DFT results

1. Ca3Ba2Si2N6 (C2/m, monoclinic): r2SCAN modulus of elasticity in shear 38 GPa, Young's modulus (Y) 100 GPa